Simulation summary

At the r2SCAN level, a largely disordered AlMg electrode on a-ZrO2, with 4.5 O/nm² at the interface (remark: a learned potential made the glass; this method failed its lab check) shows an effective metal work function of 3.446 eV.

According to r2SCAN, a crystalline Ta3NbC4 electrode on a-ZrO2, with 2 O/nm² at the interface (remark: a learned potential made the glass) has a metal work function after separation from the dielectric of 5.455 eV and a W_sep (unrelaxed) of 3.878 J m-2.